formula, symmetry, method, theoretical band gap [eV], lab value
beta-cristobalite SiO2, Fd-3m, revPBE0, 8.09, SiO2 (phase not stated): band gap = 8.8 eV